| compound | symmetry | case | method | remark | result |
|---|---|---|---|---|---|
| Cr$_{6}$FeMn$_{5}$N$_{12}$ | Cm | - | r²SCAN | - | maximum local magnetic moment 3.28 Bohr magnetons; magnetic polarization J 0.00 T; spin polarization ratio at the Fermi energy (absolute value) 0.00 %; energy change from FM to the most stable non-FM ordering -122 meV per magnetic atom |
| PtIrNbTiB$_{5}$ | P$\bar{3}$m1 | no spin | r²SCAN | - | E$_{form}$ -0.6 eV per atom |
| ThSiSeS$_{3}$(100) | C2 | - | r²SCAN | - | IP 6.3 eV |
| cubic Lu$_{2}$O$_{3}$ | - | - | r²SCAN+U ΔSCF, scaled to measurement | - | estimated E$_{abs}$ (Ce³⁺, lowest 4f→5d) 2.47 eV |
| Ag$_{5}$Tl$_{2}$O$_{6}$ | P$\bar{3}$1m | - | r²SCAN | - | modulus of elasticity in shear 13 GPa; modulus of elasticity 36 GPa |
| ordered Mg$_{0.5}$Cd$_{0.5}$InI$_{3}$(10$\bar{2}$) | P2$_{1}$/m | - | r²SCAN+rVV10 | - | γ$_{surf}$ 0.2 J/m2 |
| DyRe4Al8 | I4/mmm | - | r²SCAN | 4f moments left out | magnetic moment per atom 0.0 μ_B/atom |
| Pd$_{5}$Sb$_{3}$(10$\bar{1}$) | C2/c | - | r²SCAN | - | γ$_{surf}$ 0.7 J/m2 |
| Ge$_{3}$SeS$_{2}$ | Pnma | - | r²SCAN+rVV10 | - | E$_{compound}$ − E$_{competing}$ phases 22 meV per atom |
| NbAg$_{3}$Se$_{4}$ | P$\bar{4}$3m | - | r²SCAN+rVV10 | - | volume per atom 29 A^3/atom |
| NbZrBa$_{2}$O$_{6}$ | P$\bar{6}$m2 | start: r²SCAN | G₀W₀@r²SCAN | - | smallest vertical quasi-particle gap at the G₀W₀ level with an r²SCAN reference 2.48 eV; direct QP gap minus fundamental QP gap (G_0W_0 from r2SCAN) 0.52 eV |
| Ga$_{3}$Fe$_{4}$Ag$_{5}$Se$_{12}$ | P1 | - | r²SCAN | - | maximum local magnetic moment 3.55 Bohr magnetons; magnetic polarization J 0.00 T; energy change from FM to the most stable non-FM ordering -172 meV per magnetic atom |
| CaSc2Se4 | R-3m | - | HSE06+D3 | - | calculated band gap 2.0 eV |
| Zn$_{2}$Ca$_{3}$As$_{2}$Se$_{2}$ | R$\bar{3}$m | neutral selenium vacancy | r²SCAN+rVV10 | - | change in net magnetic moment per vacancy 0.00 Bohr magnetons |
| Be2GaPN4 | I-42m | - | r²SCAN | - | volume per atom 9 A^3/atom |
| TaNa$_{3}$O$_{4}$ | P4$_{1}$22 | - | r²SCAN | - | modulus of elasticity in shear 52.9 GPa; modulus of elasticity 130 GPa |
| AuCs$_{3}$O | Pnma | - | r²SCAN | - | density 5.42 g cm⁻³; E$_{compound}$ − E$_{competing}$ phases 67 meV per atom; E$_{coh}$ 2.44 eV per atom |
| Ga$_{3}$NiYCa(001) | P$\bar{4}$m2 | no spin | r²SCAN | - | work function 2.5 eV |
| Ti8Ga2C4Bi3 | R3 | (0001) surface, slab: large | r²SCAN | - | E$_{ad}$ of Cl using r²SCAN 0.18 eV; OH adsorption energy (r2SCAN) -1.88 eV; E$_{ads}$(Cl) − E$_{ads}$(OH) (r²SCAN) 2.06 eV |
| AlMg$_{2}$LiTe$_{4}$ | I$\bar{4}$2m | lithium antisite on the magnesium site | r²SCAN, against HSE06's band edges | - | acceptor level above the VBM 0.67 eV; min(E$_{T}$ − E$_{V}$, E$_{C}$ − E$_{T}$) for the deepest defect level 0.67 eV |
| GaCa$_{3}$ | Pnma | - | r²SCAN | - | calculated band gap 0.0 eV |
| Zr$_{2}$NaN$_{3}$ | I4/mmm | - | r²SCAN | - | density 4.46 g cm⁻³; E$_{coh}$ 5.98 eV per atom |
| Mn$_{2}$B | Cmcm | - | r²SCAN | - | compression modulus 129 GPa |
| Hf$_{2}$Sb(118) | I4/mmm | - | r²SCAN | - | γ$_{surf}$ 1.4 J/m2 |